DFT results

paramontroseite vanadium dioxide, Pb_V defect, dopant: Pb, 12.5% | r²SCAN | average distance from the dopant site to its 6 nearest neighbors: 2.510 Å | ΔV/V (per-atom volumes): 17.61 %
pyrite-type palladium pernitride [Pa-3], Sn_Pd defect, 1 in every 16 substituted | r²SCAN (remark: doubtful) | average distance from the dopant site to its 6 nearest neighbors: 2.251 Å | ΔV/V (per-atom volumes): -0.779 %
rhombohedral CsYIn2Cl6 [R3], Zn_In defect (site 2 of 2), 1 in every 6 substituted | PBEsol | average distance from the dopant site to its 6 nearest neighbors: 2.993 Å | ΔV/V (per-atom volumes): -4.833 %
TiGaF5 [C2/c], La substituting for Ti, 1 in 4 | PBEsol | average distance from the dopant site to its 6 nearest neighbors: 2.343 Å | ΔV/V (per-atom volumes): 0.609 %
orthorhombic barium carbonate [Ama2], K_Ba defect, dopant: K, 12.5% | PBEsol | average distance from the dopant site to its 6 nearest neighbors: 2.849 Å | ΔV/V (per-atom volumes): 0.250 %
1T-TiS2 [P-3m1], Ba substituting for Ti, 25% Ba | r2SCAN+D3(BJ) (remark: doubtful: a label or description may not fit the structure that was computed) | average distance from the dopant site to its 6 nearest neighbors: 3.106 Å
Rb2MgZnF6 [P4/mmm], B substituting for Zn, 1 in 4 | r²SCAN | average distance from the dopant site to its 6 nearest neighbors: 1.905 Å | ΔV/V (per-atom volumes): 3.936 %
monoclinic Pb2Sn2SeTe3 [C2/m], Cl_Te defect (next to 4 Pb and 2 Sn), dopant: Cl, 16.7% | r²SCAN (remark: doubtful: the k-mesh, or the interpolation on it, may be too coarse) | average distance from the dopant site to its 6 nearest neighbors: 3.208 Å
monoclinic Cs2Tl3Br5 [C2/m], Zn_Tl defect (6-fold site), 1 in every 9 substituted | r²SCAN | average distance from the dopant site to its 6 nearest neighbors: 3.007 Å | ΔV/V (per-atom volumes): -1.607 %